Calculated properties

According to SG4, a neutral Y-on-Ni antisite in Y5NiPb3 in P63/mcm (36-atom cell) has a density of states within about 0.4 eV of the Fermi level of 0.818 states/eV per atom.
According to DFT-r2SCAN, LaNi2In (11-20) in R-3m, rhombohedral (8.8 Å thick) has a work function of 3.66 eV.
At the PBEsol+DMFT level, Ba_K in perovskite KVF3 in Pm-3m, cubic (on 1 of 8 sublattice sites) (remark: not the ground state; doubtful: the result may have an error that comes from the set-up or the analysis) shows a largest lasting moment of a d shell in the paramagnet of 2.978 μB and a largest instantaneous moment of a d shell of 3.000 μB.
At the DFT-r2SCAN level, Pd_Ag (site 4 of 9) in Au3Ag9Sn4 in P3m1, trigonal (with 2.78% palladium) shows a lattice constant a of 3.068 Å, a lattice constant c of 38.18 Å, a mean distance from the doped site to its 12 nearest neighbours of 2.977 Å and a change in volume per atom of -0.359 %.
At the rev-vdW-DF2 level, a 2D form of ordered SnS0.5Se0.5 in Pmc21, orthorhombic (3 monolayers) (remark: doubtful) shows an electron affinity of 3.89 eV.
At the SevenNet-l3i5 (machine-learned potential) level, Au2Cu in Pnma shows a volume of 16.1 Å³/atom.
At the DFT-HSE06 level, Mg3IrCu (100) in Cmcm, orthorhombic (8.9 Å thick) (remark: doubtful) shows a density of states within about 0.2 eV of the Fermi level of 0.376 states/eV per atom.
At the DFT-PBEsol level, a (11-20)-oriented film of BaPdP (thickness: approx. 8 Å, indexing: ordered cell, substitution: Sr for outermost Ba) shows a density of states within about 0.2 eV of the Fermi level of 0.758 states/eV per atom.
According to PBEsol+SOC, Rh_Si in HP3-SiS2 (on 1 of 8 sublattice sites) has a net spin moment of the cell of 0.995 μB, a largest spin moment on one atom of 0.402 μB and a largest orbital moment on one atom, in size of 0.002 μB.
According to mBEEF, the (100) surface of MnIr2Co in I-4m2 (7.3 Å film) has a calculated band gap of 0.00 eV.
According to DD-RSH-CAM, neutral Bi_In in Bi3InS6 in Cmc21, orthorhombic (40-site supercell) has a calculated widest gap near the Fermi level of 1.767 eV and a calculated gap between filled and empty levels of 1.767 eV.
According to DFT-HSE06, the (001) surface of BaCuAs in P213 (9.9 Å film) has a calculated smallest direct gap of 1.712 eV.